Q: What does HSE06 give for NbVAu2 [P4/mmm] (-0.75% biaxial strain in the (110) plane) (remark: without LO-TO splitting)?
A: The highest zone-center phonon frequency is 204 cm-1.

Q: What does PET-OMAD-S (machine-learned potential) give for In2Al3As5 [I-4m2] (remark: without LO-TO splitting)?
A: The highest zone-center phonon frequency is 364 cm-1.

Q: What does r²SCAN give for Zn5S2Se3 [Imm2] (remark: without LO-TO splitting)?
A: The highest zone-center phonon frequency is 327 cm-1.

Task: estimate the HSE06 result for chalcopyrite ZnSiN2 (biaxial ε∥ = +1%, (110) plane) (remark: without LO-TO splitting).
Answer: highest zone-center phonon frequency 890 cm-1

Task: estimate the r²SCAN result for FeCo2AlC [P4/mmm] (biaxial ε∥ = +1%, (100) plane) (remark: without LO-TO splitting).
Answer: highest zone-center phonon frequency 674 cm-1

Q: What does MACE-MPA-0 (machine-learned potential) give for Hf2GaAl [Fm-3m] (remark: without LO-TO splitting)?
A: The highest zone-center phonon frequency is 245 cm-1.

Task: estimate the Stillinger-Weber (force field) result for Cd3Zn3SeTe5 [P3m1] (+1% uniaxial deformation along [0001]) (remark: without LO-TO splitting).
Answer: highest zone-center phonon frequency 288 cm-1

Task: estimate the r²SCAN result for InGaPAs [Pmm2] (remark: without LO-TO splitting).
Answer: highest zone-center phonon frequency 343 cm-1

Q: What does r²SCAN give for PdAs2 [C2/c] (remark: without LO-TO splitting)?
A: The highest zone-center phonon frequency is 267 cm-1.

Q: What does r²SCAN give for BaPtBiO6 [P312] (-1% uniaxial deformation along [11-20]) (remark: without LO-TO splitting)?
A: The highest zone-center phonon frequency is 638 cm-1.

Task: estimate the MACE-MPA-0 (machine-learned potential) result for TiCu5 [Cmmm] (remark: without LO-TO splitting).
Answer: highest zone-center phonon frequency 236 cm-1

Task: estimate the MACE-MPA-0 (machine-learned potential) result for ZrAuCu [P-6m2] (remark: without LO-TO splitting).
Answer: highest zone-center phonon frequency 204 cm-1

Q: What does GFN1-xTB (tight binding) give for In3Al2P2As3 [R3m] (remark: without LO-TO splitting)?
A: The highest zone-center phonon frequency is 404 cm-1.

Task: estimate the MEAM (force field) result for hcp Fe [P63/mmc] ([0001]–[1-100] shear strain: +2.25%) (remark: without LO-TO splitting).
Answer: highest zone-center phonon frequency 258 cm-1

Q: What does PBEsol give for Mo2IrAl9 [P312] (remark: without LO-TO splitting)?
A: The highest zone-center phonon frequency is 384 cm-1.

Task: estimate the BEEF-vdW result for D019 Ni3Sn (+2.4% uniaxial deformation along [1-100]) (remark: without LO-TO splitting).
Answer: highest zone-center phonon frequency 256 cm-1

Task: estimate the r²SCAN result for Cd2SiTe4 [I-42m] (remark: without LO-TO splitting).
Answer: highest zone-center phonon frequency 360 cm-1

Task: estimate the HSEsol result for MoAl [Pm-3m] (remark: without LO-TO splitting).
Answer: highest zone-center phonon frequency 337 cm-1

Q: What does HSE06 give for PdIn [Pm-3m] (+0.8% uniaxial strain along [110]) (remark: without LO-TO splitting)?
A: The highest zone-center phonon frequency is 141 cm-1.

Q: What does PET-OMat-S+D3(BJ) (machine-learned potential) give for LiAlS2 [P3m1] (remark: without LO-TO splitting)?
A: The highest zone-center phonon frequency is 485 cm-1.

Q: What does HSE06 give for Li2MgSiSe4 [I-4] (remark: without LO-TO splitting)?
A: The highest zone-center phonon frequency is 425 cm-1.

Q: What does Stillinger-Weber (force field) give for Zn2STe [P3m1] (biaxial ε∥ = -2.4%, (11-20) plane) (remark: without LO-TO splitting)?
A: The highest zone-center phonon frequency is 456 cm-1.

Q: What does PBEsol give for NbFeNiSi2 [I-4m2] (remark: without LO-TO splitting)?
A: The highest zone-center phonon frequency is 554 cm-1.

Task: estimate the PBEsol result for LiSn2I5 [C2] (-1% uniaxial strain along [100]) (remark: without LO-TO splitting).
Answer: highest zone-center phonon frequency 228 cm-1